Computed values

With transition-state theory on r²SCAN+rVV10 (no better than guessing on published processes), we obtain for the initial uptake of (cyclopentadienyl)tris(dimethylamido)hafnium after the inhibitor butyl(dimethylamino)dimethylsilane (100 Pa; a full layer wherever it stays) on bare W(110) versus amorphous SiO2 with 4.1 OH per nm² (precursor at 10 Pa) (remark: this method missed its lab check on sticking probabilities; first steps on ideal surfaces, not a film's selectivity; one patch of a glass that a learned potential made; the slab has a lower form; this approach missed its lab check on selectivity; uptake on SiO2 is rough; uptake on W(110) is rough) a log10 of the uptake selectivity for W(110) over SiO₂ (ratio of rates) at 150 °C of -6.0, a log10 of the uptake selectivity for W(110) over SiO₂ (ratio of rates) at 250 °C of -5.4 and a log10 of the uptake selectivity for W(110) over SiO₂ (ratio of rates) at 350 °C of -4.9.